crystal	symmetry	theory	result
tetragonal Zr2Ir4GaSi3	#115	r²SCAN	electrons per atom (filled shells, Ga 4p) 2.3; band centre from the Fermi level (filled shells, Ga 4p) -4.29 eV; electrons per atom (filled shells, Si 3p) 2.8; band centre from the Fermi level (filled shells, Si 3p) -4.60 eV
cubic ThBe13	#226	r²SCAN	electrons per atom (filled shells, Th 6d) 2.8; band centre from the Fermi level (filled shells, Th 6d) -2.75 eV; electrons per atom (filled shells, Th 5f) 0.4; band centre from the Fermi level (filled shells, Th 5f) -2.03 eV
Sr4Y2Cu4Fe2O15	Fmmm	r2SCAN+U	electrons per atom (filled shells, Y 4d) 1.2; band centre from the valence band top (filled shells, Y 4d) -3.33 eV; electrons per atom (filled shells, Cu 3d) 9.2; band centre from the valence band top (filled shells, Cu 3d) -3.75 eV; electrons per atom (filled shells, Fe 3d) 5.7; band centre from the valence band top (filled shells, Fe 3d) -5.68 eV
tetragonal TiTaCrRh	#99	r²SCAN	electrons per atom (filled shells, Rh 4d) 8.3; band centre from the Fermi level (filled shells, Rh 4d) -3.58 eV
Mn4GaSnC2	P-6m2	r²SCAN	electrons per atom (filled shells, Mn 3d) 5.6; band centre from the Fermi level (filled shells, Mn 3d) -3.02 eV; electrons per atom (filled shells, Ga 4s) 1.2; band centre from the Fermi level (filled shells, Ga 4s) -6.74 eV; electrons per atom (filled shells, Ga 4p) 2.3; band centre from the Fermi level (filled shells, Ga 4p) -3.68 eV
K2PrInI6	R3	r2SCAN+rVV10	electrons per atom (filled shells, I 5p) 5.4; band centre from the valence band top (filled shells, I 5p) -1.89 eV
Na2CeAcTe4	P2/m	r2SCAN+rVV10	electrons per atom (filled shells, Te 5s) 1.7; band centre from the valence band top (filled shells, Te 5s) -10.39 eV; electrons per atom (filled shells, Te 5p) 4.7; band centre from the valence band top (filled shells, Te 5p) -1.99 eV
cubic ScCuZnIn	#216	r²SCAN	electrons per atom (filled shells, In 5s) 1.3; band centre from the Fermi level (filled shells, In 5s) -6.94 eV; electrons per atom (filled shells, In 5p) 3.1; band centre from the Fermi level (filled shells, In 5p) -3.48 eV